Simulation summary

Cr3Te4 [R-3] / r²SCAN / DOS within ~0.4 eV of E_F: 0.561 states/eV per atom
HfMg2PO6 [R3] / SevenNet-0 (machine-learned potential) / elastic tensor component C11: 109.2 GPa / elastic tensor component C12: 85.02 GPa / elastic tensor component C13: 7.97 GPa / elastic tensor component C33: 91.62 GPa / elastic tensor component C44: 16.07 GPa
BiIn3Cu4 [C2/c] / r²SCAN / D_calc: 8.755 g cm⁻³ / mean nearest-neighbor separation: 2.594 Å / a: 8.439 Å / length of lattice vector b: 14.43 Å / unit cell dimension c: 6.556 Å / ∠(a, c) of the conventional cell: 129.9 °
C6H3Cl3 [C2/c], -0.8% biaxial strain in the (001) plane / r2SCAN+rVV10 / average electron effective mass: 3.36 m_0
Cr3Se4 [R-3] / PBEsol / average volume per atom: 18 Å3/atom
Mn5Si2Al [I4/mmm] / r²SCAN / computed E_gap: 0.0 eV
Be3Pb4S3Se4 [R3m] / HSE06 / computed E_gap: 0.6 eV
Cu6PtCo [P-6m2] / PBEsol / magnetic moment: 0.2 μB/atom